Calculated properties

Within r2SCAN ΔSCF on r2SCAN+rVV10 geometries, a Co atom (in C5H5Co; bonded to 5 C, and to 4 Mo of the surface) of the adsorbed product of the step CoCp2 → Co(C5H5)* + C5H5* on clean (110) surface of molybdenum (surface coverage 0.89 nm⁻²) (remark: its lab check passed, but had no case like this; its calibration, in a metal, may not carry over; the product may have lower forms; less sure for a transition metal in a compound) is found to have a BE(Co 2p3/2) relative to the Fermi edge with single-line experimental calibration of 778.56 eV. A surface Co atom (bonded to 9 Co, and to Ru of the adsorbate; 0.1 Å above the adsorbate-free surface's top heavy atom; one of 2 alike) beside intact adsorbed (benzene)(1,3-cyclohexadiene)ruthenium on clean (0001) surface of cobalt (surface coverage 1.19 nm⁻²) was studied in RPBE ΔSCF on r2SCAN+rVV10 geometries (remark: its lab check passed, but had no case like this; partly dissociated, with a bond stretched by over 18%; its calibration, in a metal, may not carry over; about the mean of a spin-split line), where its BE(Co 2p3/2) relative to the Fermi edge with single-line experimental calibration equals 778.16 eV. Within PBEsol ΔSCF on r2SCAN+rVV10 geometries, a Co atom (in C6H5CoO; bonded to 6 C, and to 2 Pt of the surface) of the adsorbed product of the step CoCp(CO)2 → Co(C5H5)(CO)* + CO* on clean (111) surface of platinum (surface coverage 0.94 nm⁻²) (remark: its lab check passed, but had no case like this; not fully relaxed in its magnetic state; its calibration, in a metal, may not carry over; the product may have lower forms; less sure for a transition metal in a compound) is found to have a BE(Co 2p3/2) relative to the Fermi edge with single-line experimental calibration of 778.65 eV. Within PBEsol ΔSCF on r2SCAN+rVV10 geometries, a surface Co atom (bonded to 7 Si, and to P of the adsorbate; 2.0 Å below the adsorbate-free surface's top heavy atom) beside reacted PCl3 (split into P (on Co and Si), 2 × Cl (on Si) and Cl (on Co and Si)) on bare CoSi2(111) slab whose topmost trilayer is Si–Co–Si (surface coverage 0.91 nm⁻²) (remark: its lab check passed, but had no case like this; its calibration, in a metal, may not carry over; other products may be lower) is found to have a BE(Co 2p3/2) relative to the Fermi edge with single-line experimental calibration of 778.55 eV. Within HSE06 ΔSCF on r2SCAN+rVV10 geometries, a Co atom (bonded to 7 C, and to Ga of the surface) of intact adsorbed CoCp(CO)2 on bare, unpassivated (10-10) GaN (surface coverage 1.01 nm⁻²) (remark: its lab check passed, but had no case like this; its calibration, in a metal, may not carry over; less sure for a transition metal in a compound) is found to have a BE(Co 2p3/2) relative to E_vac of the surface prior to adsorption (single-line experimental calibration) of 785.65 eV. A Co atom (in C6H5CoO; bonded to 6 C, and to 2 Pd of the surface) of the adsorbed product of the step CoCp(CO)2 → Co(C5H5)(CO)* + CO* on bare Pd(111) (coverage 0.95 per nm²) was studied in r2SCAN ΔSCF on r2SCAN+rVV10 geometries (remark: its lab check passed, but had no case like this; may be in another magnetic state; its calibration, in a metal, may not carry over; the product may have lower forms; less sure for a transition metal in a compound), where its BE(Co 2p3/2) relative to the Fermi edge with single-line experimental calibration equals 778.52 eV.